{"compound": "CsKC2", "space_group": "Pnma", "system": "(010) surface, 14.6 Å film", "method": "HISS", "IP [eV]": 4.6}
{"compound": "MoZn3 (111)", "space_group": "Pm-3m, #221", "system": "8.8 Å film", "method": "rev-vdW-DF2", "remark": "doubtful: it includes the strain energy of another functional's geometry", "surface energy σ [J m-2]": 2.0}
{"compound": "IrRh2CoAl4", "space_group": "R-3m", "system": "(10-10) surface, 4.8 Å film", "method": "r2SCAN+rVV10", "WF [eV]": 4.7}
{"compound": "AgCu2AuSn2 (010)", "space_group": "Cmcm, #63", "system": "12.6 Å film", "method": "DFT (PBEsol)", "WF [eV]": 4.5}